DFT results

According to r²SCAN, a neutral Al vacancy (site 2 of 3) in W2MoAl3N6 [P3m1] (48-atom cell) has a D(E) averaged from about 0.4 eV below to about 0.4 eV above E$_F$ of 0.323 states/eV per atom, a near-E$_F$ spin polarization of -7.22 % and a max. atomic spin moment m$_s$ of 0.456 μ_B.
At the r²SCAN+SOC level, a cadmium atom occupying a bismuth lattice site (CdBi) in tetragonal BiInPt$_5$ [P4/mmm] (1-in-4 replacement) shows an energy of substitution of -0.1 eV.
According to PBEsol, hexagonal CrRh$_3$ [P6$_3$/mmc] has a D(E) averaged from about 0.2 eV below to about 0.2 eV above E$_F$ of 0.998 states/eV per atom, a near-E$_F$ spin polarization of 23.63 % and a max. atomic spin moment m$_s$ of 0.652 μ_B.
At the PET-OMAD-S (machine-learned potential) level, a (1 0 0)-oriented surface of monoclinic Cu$_2$Ga$_7$Sr$_3$ [C2/m] (13.7 Å thick) shows a surface energy γ of 0.8 J/m^2.
At the r²SCAN+rVV10 level, a (1 1 0)-oriented surface of tetragonal Fe$_2$Hf$_3$In [P4/mmm] (12.9 Å thick) shows a calculated E$_g$ of 0.0 eV.
At the N12 level, orthorhombic CaNi$_2$O$_5$ [Pmmn] shows a D(E) averaged from about 0.4 eV below to about 0.4 eV above E$_F$ of 0.454 states/eV per atom, a near-E$_F$ spin polarization of -9.57 % and a max. atomic spin moment m$_s$ of 0.574 μ_B.
At the HSE06 level, a neutral Pt-on-La antisite in LaPtInGa2 [P4/nmm] (30-atom cell, from the pure elements) (remark: doubtful: it includes the strain energy of another functional's geometry) shows a formation enthalpy of 4.0 eV.
According to LDA, trigonal Co$_2$GaGe$_2$ [P$\bar{3}$m1] has a bulk elastic modulus of 163 GPa.
According to rVV10, a boron atom occupying a carbon lattice site (BC) (site 1 of 2) in orthorhombic C$_4$O$_4$Ru [Ibam] (1-in-16 replacement) (remark: doubtful) has a total spin moment m$_s$ of the cell of 0.299 μ_B and a max. atomic spin moment m$_s$ of 0.009 μ_B.
At the HSE06 level, a tantalum atom occupying a titanium lattice site (TaTi) in tetragonal RuTi$_2$ [I4/mmm] (1-in-18 replacement) shows an energy of substitution of -0.1 eV.
At the TM level, a (1 1 0)-oriented surface of tetragonal CoNi$_4$Rh$_4$ [I4/mmm] (10.8 Å thick) (remark: doubtful: it includes the strain energy of another functional's geometry) shows a surface energy γ of 2.8 J/m^2.
According to HSE06, a silicon atom occupying a carbon lattice site (SiC) (site 3 of 3) in rhombohedral C$_5$Ti$_8$ [R$\bar{3}$m] (1-in-10 replacement) (remark: doubtful: the average over energy may be far from the value at the Fermi level itself, and can even change the other way) has a D(E) averaged from about 0.4 eV below to about 0.4 eV above E$_F$ of 0.347 states/eV per atom.
At the r²SCAN+D3(BJ) level, As substituting for Se (site 3 of 4) in Hf3TiSe8 [P-3m1] (1 in 24) shows an energy of substitution of 1.8 eV.
According to rev-vdW-DF2, a neutral germanium-site vacancy (VGe) (site 4 of 8) in monoclinic Ge$_8$S$_3$Se$_4$Te [Pm] (supercell size: 32 atoms) has a calculated max. energy gap near E$_F$ of 0.557 eV and a calculated gap between the highest occupied and lowest unoccupied levels of 0.229 eV.
At the HSE06 level, a neutral zinc-site vacancy (VZn) (next to 4 Ir and 8 Zn) in tetragonal CuIr$_2$Zn$_5$ [I4/mmm] (pure-element reservoirs, 32-atom supercell) (remark: doubtful: it includes the strain energy of another functional's geometry) shows a formation enthalpy of 0.9 eV.
According to PBEsol, a (0 0 1)-oriented surface of monoclinic BiO$_3$Sc [P2$_1$/c] (15.0 Å thick) has a surface energy γ of 0.5 J/m^2.